Simulation summary

Formula & Space group & System & Theory & Remark & Result \\
\hline
amorphous HfO$_2$ with 6.7 OH per 100 Å² of surface & - & reaction [C2H5O]* + HfCl4 → Cl* + [C2H5O]HfCl3 at a full inhibitor layer of ethanol (bound by EtOH + OH* → C2H5O* + H2O; 5.9 per nm²), surface cell area 1.19 nm² & ωB97M-V//r2SCAN+rVV10 & not checked against measurements; from a constrained structure, not a true saddle; one patch of a glass that a learned potential made; the top may be a constrained point on the way into the layer & transition-state energy (relative to the separated reactants) -0.22 eV \\
adsorbed C$_2$H$_6$ on unpassivated Si(100) with a p(2×2) buckled-dimer reconstruction & - & molecular adsorption, coverage 0.85 nm⁻² & RPBE-D3//r2SCAN+rVV10 & the same calculation in r2SCAN+rVV10 missed its lab check & adsorption energy (negative if bound) -0.24 eV \\
tungsten (W) & Im$\bar{3}$m & vacancy-trapped hydrogen, nearest neighbors of H: 5 W & r2SCAN+rVV10 on rescaled r2SCAN geometries & it has a very soft mode at the vacancy, so its vibrations are rough & binding energy of interstitial H to the vacancy (positive if they attract, with zero-point energy from r2SCAN) 1.45 eV \\
carbon (C) & Fd$\bar{3}$m & $\mathrm{Al_{i}}$ & DD-RSH-CAM & a lower state may be missing; this method missed its lab check & transition level above valence band (+3/+2) 0.85 eV; transition level below conduction band (+3/+2) 4.70 eV; transition level above valence band (+2/+1) 1.82 eV; transition level below conduction band (+2/+1) 3.74 eV; transition level above valence band (+1/0) 2.12 eV \\
amorphous InGaZnO_x (In/Ga/Zn molar ratio 2/3/1) & - & O atom (bonded to 1 In and 2 Ga at 1.79 to 2.14 Å), non-defective cell, melt-quench realization 2 & LAK on r2SCAN geometries & such values missed their lab check; a learned potential made the glass & quadrupole coupling C_Q of ¹⁷O 5.17 MHz \\
Al(OiPr)3 adsorbed on hydroxylated α-Al2O3(0001), with 15.3 bridging OH per nm² & - & molecular adsorption, coverage 0.73 nm⁻² & r2SCAN+rVV10 & not checked against measurements; counts from the monomer, though the vapour can be largely dimers & adsorption energy (negative if bound) -3.01 eV \\
gallium nitride (GaN) & - & $\mathrm{Sb_{Ga}}$, total magnetic moment 0 μB for q = +2 and 1 μB for q = +1 & DFT (r2SCAN) & from an extrapolated curve; such values missed their lab check & relaxation energy (charge +1, from the geometry of charge +2) 0.55 eV; Huang Rhys factor (charge +1, from the geometry of charge +2) 9.4 \\
β-silicon nitride & P6$_3$/m & nearest-neighbor $\mathrm{V_{N}}$–$\mathrm{C_{N}}$ pair, -1 charge state, S = 1/2, on a 3-fold coordinated N site (mean N–Si distance 1.73 Å) and a 3-fold one (mean N–Si distance 1.74 Å), near-Cs symmetry & PBEsol on HSE06 geometries & - & net spin on all the C atoms 0.01 electrons; net spin on all the N atoms 0.31 electrons; net spin on all the Si atoms 0.69 electrons \\
monoclinic ZrO2 & P21/c & C on O's site next to Cl on O's site, charge -1, on the O site with 4 Zr at 2.15 to 2.27 Å and the O site with 3 Zr at 2.05 to 2.16 Å, atom: Zr with 5 O at 2.12 to 2.22 Å, 1 C at 2.19 Å and 1 Cl at 2.43 Å, 2.2 Å from the defect & DFT (r2SCAN) & - & Bader charge of Zr (ground state) 2.45 e; change in the Bader charge of Zr (from the perfect crystal) -0.21 e \\
gaseous CF3OH & - & name: trifluoromethanol & ωB97M-V//ωB97X-D3(BJ) & - & vertical ionization energy 13.70 eV; adiabatic ionization energy 12.83 eV \\
t-HfO$_2$ (space group P42/nmc) with 75% Zr placed in adjacent cation planes in turn, the planes perpendicular to b of the polar phase & - & Zr$_{24}$Hf$_8$O$_{64}$ cell at its equilibrium lattice parameters & HSE06 on r2SCAN+rVV10 geometries & not checked against measurements & highest filled level relative to the polar Pca21 phase's (aligned at the anions) -0.21 eV; lowest empty level relative to the polar Pca21 phase's (aligned at the anions) -0.03 eV \\
gas-phase reaction GeMe3(OiPr) → GeMe3(OH) + propene & - & - & transition-state theory on ωB97M-V//PBE0-D3(BJ) & not checked against measurements & log10 of the high-pressure rate constant in s⁻¹ (200 °C) -15.2; log10 of the high-pressure rate constant in s⁻¹ (300 °C) -10.1; log10 of the high-pressure rate constant in s⁻¹ (400 °C) -6.5 \\
bare Pt(111) slab & - & one impact of a neutral 4 eV Xe atom, θ$_i$ = 45° from the normal, impact parameters b$_1$ = 0.94 Å and b$_2$ = 1.90 Å (both top-layer Pt), T$_s$ = 0 K, depth = 0 at the topmost host atom, negative above & r2SCAN molecular dynamics & the total energy wasn't well conserved; one trajectory, not a mean & kinetic energy of the projectile (at 1.3 fs) 4.07 eV; kinetic energy of the projectile (at 27.2 fs) 4.10 eV; kinetic energy of the projectile (at 53.6 fs) 4.12 eV; kinetic energy of the projectile (at 80.1 fs) 4.05 eV; kinetic energy of the projectile (at 107.3 fs) 3.42 eV; kinetic energy of the projectile (at 125.1 fs) 2.71 eV \\
titanium nitride (TiN) & Fm$\bar{3}$m & (153) surface, unreconstructed, vicinal to N-ended (111), lowest-energy edge termination in PBEsol at midway chemical potentials, whose least coordinated atom is N with 3 neighbours, with 1 fewer N atom per period than the crystal and its terraces would have & RPBE on rescaled PBEsol geometries & not checked against measurements & surface energy (chemical potentials midway between the pure elements' limits) 2.00 J/m² \\
hydroxylated anatase TiO$_2$(001) (4.7 terminal OH nm⁻²) & - & reaction O-Ti(OiPr)3* + H2O → O-Ti(OH)(OiPr)2* + iPrOH (co-reactant's ligand exchange; following O-H* + Ti(OiPr)4 → O-Ti(OiPr)3* + iPrOH; the grafted Ti is bonded to one O and one OH of the surface), 1.28 nm² supercell & r2SCAN+rVV10 & other bonds change too; the saddle covers only a later part of the step & Bader charge of the reacting Ti atom at the transition state 2.30 e \\
aqueous cleavage of the Si-O bond of Si(CH3)-O at a corner of the cage Si4O6, whose other corners bear H (a cluster model of a low-k organosilicate) by acid hydrolysis with H3O⁺ & - & direct reaction in 1 M etchant without forming an adduct, 3 extra explicit solvent waters & ωB97M-V/SMD//B3LYP-D4 & this method missed its lab check; the change with temperature is unreliable; probably too high, as the hydronium must stay beside the bond & Gibbs energy barrier at 80 °C (largest rise from the reactants or any minimum reached first) 88.7 kJ/mol; log10 of the Eyring rate per bond in s⁻¹ (80 °C, 1 mol/L of etchant) -0.3; Gibbs energy barrier at 160 °C (largest rise from the reactants or any minimum reached first) 102.8 kJ/mol; log10 of the Eyring rate per bond in s⁻¹ (160 °C, 1 mol/L of etchant) 0.6 \\